Computed values

β-Si3N4(0001) slab terminated by 6.0 NH2 and 6.0 NH per square nanometer of surface, C atom (in C4H12NSi; bonded to 3 H and C; one of 3 alike) of the adsorbed product of the step N-H* + SiH2(NHtBu)2 → N-SiH2(NHtBu)* + tBuNH2, coverage 0.67 per nm² / r²SCAN ΔSCF on r²SCAN+rVV10 geometries (remark: its lab check passed, but had no case like this; the product may have lower forms) / EB(C 1s) (adsorbate-free surface E_vac = 0, calibrated to one experimental line) 289.31 eV